[r²SCAN+rVV10] SrMg(BF₄)F₃ (space group P2₁/m): E_form = -3.69 eV per atom